Simulation summary

DFT-r2SCAN run on Sr₂InRuO₆ (space group Fm3̄m, No. 225) finished: conduction-band effective mass = 2.20 m_e
DFT-r2SCAN run on K₃Yb(BO₃)₂ (space group Pnnm, No. 58) finished: conduction-band effective mass = 24.00 m_e
r2SCAN+U+rVV10 run on K₂TlVCl₆ (space group P1̄, No. 2) finished: conduction-band effective mass = 8.30 m_e
DFT-r2SCAN run on CaSnTeO₆ (space group P312, No. 149) finished: conduction-band effective mass = 0.44 m_e
r2SCAN+rVV10 run on Zn2TeSe (space group P3m1) finished: conduction-band effective mass = 0.15 m_e
DFT-r2SCAN run on NaMg₄P₃ (space group R3̄m, No. 166) finished: conduction-band effective mass = 0.40 m_e
r2SCAN+rVV10 run on C₁₆H₁₅N₃O₂ (space group Cc, No. 9) finished: conduction-band effective mass = 2.20 m_e
r2SCAN+rVV10 run on C9H10EuN3O9 (space group P-1) finished: conduction-band effective mass = 19.00 m_e
r2SCAN+rVV10 run on K₃PrY₂Te₆ (space group C2/m, No. 12) finished: conduction-band effective mass = 0.50 m_e
DFT-r2SCAN run on double perovskite Ba₂DyTaO₆ (space group Fm3̄m, No. 225) finished: conduction-band effective mass = 0.65 m_e
r2SCAN+rVV10 run on Rb₄Ce₃YS₈ (space group R3̄m, No. 166) finished: conduction-band effective mass = 1.10 m_e
DFT-r2SCAN run on NdPS₄ (space group I4₁/acd, No. 142) finished: conduction-band effective mass = 2.10 m_e